With DFT (PBEsol), we obtain for MgZnO2 (010) in #8 (8.2 Å thick) a γ_surf of 1.3 J/m^2.
Calculations on the (100) surface of SrCu2O3 in Cmmm (6.0 Å film) with CHGNet 0.3.0 (machine-learned potential) yield a γ_surf of 0.6 J/m^2.